Simulation summary

crystal & case & method & remark & result \\
\hline
single Ru atom adsorbed on the bare (-111) surface of monoclinic HfO$_2$ & adsorbed without reacting with the surface & HSE06+D3(BJ)//r2SCAN+rVV10 & the same calculation in r2SCAN+rVV10 missed its lab check; rests on an intact structure that is metastable against reacting with the surface; the program warned about an electronic state & single-atom adsorption strength relative to the gas-phase atom (higher = more strongly bound) 2.22 eV \\
0.5 ML O(3-fold hollow)/Mo(110)-(2×1) & intact adsorbed Mo(CO)6, 0.89 nm⁻² coverage & r2SCAN on r2SCAN+rVV10 geometries & at best metastable, as a reacted form is lower & work function (WF) of the surface with the adsorbed species 5.23 eV \\
α-SiO$_2$(0001) (quartz) with 9.7 geminal Si–OH groups per nm² & C atom (in C8H26N4Sn; bonded to 3 H and N; one of 8 alike) of reacted Sn(NMe2)4 (turned into C8H26N4Sn (with H2 from the slab, on O)), 0.70 nm⁻² coverage & r2SCAN on r2SCAN+rVV10 geometries & other products may be lower & Q$_{Bader}$ of C (ground state) 0.27 e; Bader charge of C with the core hole (hole charge included) -0.79 e; core-hole-induced increase in the adsorbate's Bader electron count (overestimates CT) 0.10; full span of initial-state C 1s XPS shifts within the set of like atoms (highest − lowest) 0.52 eV \\
Br_Nb in NbSi$_2$(10-12) (Si-terminated, site depth 3.3 Å) & bromine relaxes away from the ideal site & rev-vdW-DF2 & a host atom moved far off its site; metastable, as a structure with a displaced host atom lies over 1 eV lower & vertical position of Br above the clean surface's outermost atoms -2.50 angstrom; deviation of the bromine atom from the regular lattice position 1.06 angstrom; Br–Si nearest-neighbour distance 2.59 angstrom; Br–Nb nearest-neighbour distance 2.74 angstrom; Bader charge on Br -0.57 e; largest atomic displacement in the host lattice 1.44 angstrom \\
pristine Ru(0001) & C atom (in C2H5; bonded to 2 H and C, and to 3 Ru of the surface) of reacted GaEt3 (split into C2H5Ga (on Ru) and 2 × C2H5 (on Ru)), 0.99 nm⁻² coverage & RPBE ΔSCF on r2SCAN+rVV10 geometries & its lab check passed, but had no case like this; other products may be lower & C 1s XPS peak position on a Fermi-referenced binding-energy scale calibrated with one measured line 284.51 eV \\
a-InGaZnO$_4$ at a low density of 5.24 g/cm³ & O atom (bonded to 1 In, 1 Ga and 1 Zn; 3.07 Å from the defect) at an O vacancy holding one H (charge -1; as H on metal; the missing O was bonded to 2 In and 2 Zn; nearest metals In at 1.5 Å, In at 2.1 Å, Zn at 2.5 Å, Zn at 2.6 Å and Ga at 3.9 Å) & r2SCAN & such values missed their lab check; a learned potential made the glass; metals trap two of the electrons, and in HSE06 such forms are almost never as stable as charge +1 & ¹⁷O quadrupolar coupling constant C_Q 5.29 MHz; η (EFG) 0.46 \\
Cu2O(100) with 5.6 bridging OH per nm² (a model of copper's native oxide) & butanal adsorbed, 1.43 nm² cell & optB88-vdW//r2SCAN+rVV10 & not checked against measurements & adsorption energy of the intact molecule, negative when bound -0.76 eV \\
zincblende Ge$_{0.5}$Si$_{0.5}$ & Hf-for-Si substitution (HfSi), ordered structure, neutral charge state & r2SCAN + T-matrix & not checked against measurements; the real, disordered material conducts heat much less well & phonon-scattering resonance frequency f$_{res}$ 1.7 THz \\